Compound, Symmetry, Functional, Result
PbYCuSe2S, Cmcm, r²SCAN+SOC, magnitude of the valence-band spin splitting 0.00 meV; linear spin-splitting coefficient for holes 0.00 eV Å; conduction band spin-splitting energy 0.00 meV; coefficient α of the linear-in-k spin splitting in the conduction band 0.00 eV Å
HgZn(SCN)4, I-4, r²SCAN+SOC, magnitude of the valence-band spin splitting 0.00 meV; conduction band spin-splitting energy 0.00 meV
KHgI, P4/nmm, r²SCAN+SOC, magnitude of the valence-band spin splitting 0.00 meV; linear spin-splitting coefficient for holes 0.00 eV Å; conduction band spin-splitting energy 0.00 meV; coefficient α of the linear-in-k spin splitting in the conduction band 0.00 eV Å
LiScGeSe3, P21/m, r²SCAN+SOC, magnitude of the valence-band spin splitting 0.00 meV; linear spin-splitting coefficient for holes 0.00 eV Å; conduction band spin-splitting energy 0.00 meV; coefficient α of the linear-in-k spin splitting in the conduction band 0.00 eV Å
NaScAs2O7, C2, r²SCAN+SOC, magnitude of the valence-band spin splitting 1 meV; conduction band spin-splitting energy 0.00 meV
C8H10N6O2, P21/c, r²SCAN+SOC, magnitude of the valence-band spin splitting 0.00 meV; linear spin-splitting coefficient for holes 0.00 eV Å; conduction band spin-splitting energy 0.00 meV; coefficient α of the linear-in-k spin splitting in the conduction band 0.00 eV Å
LaAgO2, R-3m, r²SCAN+SOC, magnitude of the valence-band spin splitting 0.00 meV; linear spin-splitting coefficient for holes 0.00 eV Å; conduction band spin-splitting energy 0.00 meV; coefficient α of the linear-in-k spin splitting in the conduction band 0.00 eV Å
Rb3MgCd2F9, P-3m1, r²SCAN+SOC, magnitude of the valence-band spin splitting 0.00 meV; linear spin-splitting coefficient for holes 0.00 eV Å; conduction band spin-splitting energy 0.00 meV; coefficient α of the linear-in-k spin splitting in the conduction band 0.00 eV Å
Na3CaIn3Cl8, R-3m, r²SCAN+SOC, magnitude of the valence-band spin splitting 0.00 meV; linear spin-splitting coefficient for holes 0.00 eV Å; conduction band spin-splitting energy 0.00 meV; coefficient α of the linear-in-k spin splitting in the conduction band 0.00 eV Å
Cs3AtCl2, P-3m1, r²SCAN+SOC, magnitude of the valence-band spin splitting 0.00 meV; linear spin-splitting coefficient for holes 0.00 eV Å; conduction band spin-splitting energy 0.00 meV; coefficient α of the linear-in-k spin splitting in the conduction band 0.00 eV Å
ScSiSe3, R-3, r²SCAN+SOC, magnitude of the valence-band spin splitting 0.00 meV; linear spin-splitting coefficient for holes 0.00 eV Å; conduction band spin-splitting energy 0.00 meV; coefficient α of the linear-in-k spin splitting in the conduction band 0.00 eV Å
KAg2RhCl6, R-3, r²SCAN+SOC, magnitude of the valence-band spin splitting 0.00 meV; linear spin-splitting coefficient for holes 0.00 eV Å; conduction band spin-splitting energy 0.00 meV; coefficient α of the linear-in-k spin splitting in the conduction band 0.00 eV Å
C9H21ClF3N3Si, R3c, r²SCAN+SOC, magnitude of the valence-band spin splitting 0.00 meV; conduction band spin-splitting energy 0.00 meV
SrAg2TiF8, P2/m, r²SCAN+SOC, magnitude of the valence-band spin splitting 0.00 meV; linear spin-splitting coefficient for holes 0.00 eV Å; conduction band spin-splitting energy 0.00 meV; coefficient α of the linear-in-k spin splitting in the conduction band 0.00 eV Å
Mg3SiO4F2, Pnma, r²SCAN+SOC, magnitude of the valence-band spin splitting 0.00 meV; linear spin-splitting coefficient for holes 0.00 eV Å; conduction band spin-splitting energy 0.00 meV; coefficient α of the linear-in-k spin splitting in the conduction band 0.00 eV Å
AgScZrS4, Imma, r²SCAN+SOC, magnitude of the valence-band spin splitting 0.00 meV; linear spin-splitting coefficient for holes 0.00 eV Å; conduction band spin-splitting energy 0.00 meV; coefficient α of the linear-in-k spin splitting in the conduction band 0.00 eV Å